Calculated properties

Sc4ZnS2 (space group Cmcm), neutral Sc vacancy (next to 2 S and 2 Zn), 28-atom cell / DFT (r2SCAN) / average outward displacement of the defect's nearest neighbors -0.172 Å / maximum atomic displacement in the host lattice 0.318 Å
ordered BaMg2In0.5Ga1.5 (space group P-4m2, no. 115), magnesium-site cadmium (CdMg) (site 2 of 3), on 1 of 16 sublattice sites / DFT (r2SCAN) / density of states within about 0.4 eV of the Fermi energy 0.577 states/eV per atom
Pt3TiTeSe7 (space group Cm, no. 8), two-dimensional crystal, 2 ML / TASK (remark: doubtful) / electron affinity 5.15 eV
Pt2ZnGe2 (0001) (space group P-3m1, no. 164), t_film = 10.3 Å / DFT (r2SCAN) / computed band gap Eg 0.00 eV
ZrNi2Si3 (space group C2/m, no. 12), silicon-site antimony (SbSi) (5-fold site), on 1 of 24 sublattice sites / r2SCAN+SOC / density of states within about 0.4 eV of the Fermi energy 0.353 states/eV per atom
Cu5Sb (space group C2/m, no. 12) / hybrid DFT (HSE06) / density of states within about 0.2 eV of the Fermi energy 0.192 states/eV per atom
delafossite YCuO2 (space group R-3m, no. 166), copper-site rhodium (RhCu), on 1 of 7 sublattice sites / DFT-PBEsol / total magnetic moment per cell 2 μ_B / maximum site-projected spin moment 1.222 μ_B
BaSr2O3 (100) (space group Immm, no. 71), t_film = 7.4 Å / DFT-PBEsol / computed band gap Eg 1.87 eV
RhNbO4 (010) (space group P2/c, no. 13), t_film = 17.1 Å / DFT (r2SCAN) / E_surf 1.61 J/m^2
SrPb3TiVO8 (space group Amm2) / r2SCAN-L (remark: doubtful: it includes the strain energy of another functional's geometry) / alloy formation enthalpy from the Amm2 parent compounds SrPb3V2O8 and SrPb3Ti2O8 3.062 meV per atom
SrY4Se5 (space group C2/m), (110) surface, 7.7 Å film / DFT (r2SCAN) / density of states within about 0.2 eV of the Fermi energy 0.569 states/eV per atom
Ca2Mn2O2SSe (space group P1), neutral O vacancy (site 2 of 2), 32-atom cell, from the pure elements / hybrid DFT (HSE06) / defect formation energy 5.16 eV
Cu2GeS2Se (010) (space group Imm2, no. 44), t_film = 5.6 Å / HISS / ionization energy 5.92 eV
Ta3Nb2VC6 (010) (space group C2/m, no. 12), t_film = 9.3 Å / hybrid DFT (HSE06) / density of states within about 0.2 eV of the Fermi energy 0.273 states/eV per atom
TiCu4ZnAl2 (space group P4/mmm), neutral Al-on-Zn antisite, 32-atom cell, from the pure elements / vdW-DF2 (remark: doubtful: it includes the strain energy of another functional's geometry) / defect formation energy -0.39 eV
wurtzite-stannite Cu2ZnGeS4 / M05-2X / median energy of optical transitions 9.952 eV
Sr2TaO4 (100) (space group I4/mmm, no. 139), t_film = 8.0 Å / hybrid DFT (HSE06) (remark: doubtful: it includes the strain energy of another functional's geometry) / E_surf 0.84 J/m^2
PtAg15 (space group P-6m2, no. 187), neutral carbon interstitial defect (C_{i}), supercell size: 32 atoms, chemical potential limit: Pt-rich / SG4 (remark: doubtful: it includes the strain energy of another functional's geometry) / defect formation energy 3.13 eV
SnPbTi2O6 (space group I4mm, no. 107) / hybrid DFT (HSE06) / computed band gap Eg 2.40 eV
KTlO2 (space group R-3m, no. 166) / PBE0 / computed largest Eg near the Fermi energy 2.860 eV / computed energy gap between occupied and unoccupied states 2.860 eV
NbS (space group P3m1), V substituting for Nb, 1 in 18 / hybrid DFT (HSE06) / substitution energy 0.36 eV
Rb2PdF2Cl2 (space group Cmmm, no. 65) / DFT (r2SCAN) / lattice parameter a 8.192 Å / unit cell dimension b 10.63 Å / lattice parameter c 3.957 Å
CdIn2O4 (space group I4_1/amd, no. 141), cadmium-site tungsten (WCd), on 1 of 4 sublattice sites / hybrid DFT (HSE06) (remark: doubtful: the moment doesn't fit the electron count, so bands are partly filled on this k-mesh) / computed largest Eg near the Fermi energy 1.977 eV / computed energy gap between occupied and unoccupied states 0.000 eV / total magnetic moment per cell 2.25 μ_B / maximum site-projected spin moment 1.563 μ_B
KFeCl4 (space group P21/c), (001) surface, 14.6 Å film / DFT (LDA) / maximum site-projected spin moment 3.852 μ_B